{"formula": "Si(111) slab whose topmost Si atoms each carry one H", "case": "reaction Si-H* + Si2Cl6 → Si-Si(SiCl3)Cl2* + HCl (ligand exchange on a hydrogen-ended surface; SiCl3 = trichlorosilyl), 1.15 nm² cell", "xc": "rev-vdW-DF2//r²SCAN+rVV10", "remark": "not checked against measurements", "reactant E_ad (negative for exothermic adsorption) [eV]": -0.37, "final-state energy with the by-product desorbed, referenced to the isolated reactants [eV]": 0.39, "reaction energy ΔE_r before product desorption, referenced to the separated reactants [eV]": 0.17, "volatile by-product desorption energy [eV]": 0.22}
{"formula": "hydroxylated α-cristobalite SiO2(101) with 4.9 single silanols per nm²", "case": "etch step (*O)2(*S)SiF + H(g) → (*O)(*S)SiF• + *OH (H• breaking the Si-O back bond, from the O side; S in place of one of the site's O neighbours), 1.63 nm² cell", "xc": "ωB97M-V//r²SCAN+rVV10 with a CCSD(T) cluster correction", "remark": "not checked against measurements", "binding energy of the reactant on the surface before reaction (negative if bound) [eV]": -0.01, "energy of reaction, separated reactants to product [eV]": 0.96}